Computed values

bare (110)-oriented molybdenum surface, surface Mo atom (bonded to 10 Mo, and to Cl of the adsorbate; level with the adsorbate-free surface's top heavy atom; one of 6 alike) beside intact adsorbed TiCl4, adsorption density 0.89 nm⁻² / r²SCAN on r²SCAN+rVV10 geometries (remark: partly dissociated, with a bond stretched by over 18%; at best metastable, as a reacted form is lower) / ground-state Bader charge of Mo: 0.08 e / QTAIM charge of Mo in the presence of the core hole, including the hole's charge: -0.34 e / full span of initial-state Mo 3d5/2 XPS shifts within the set of like atoms (highest − lowest): 0.18 eV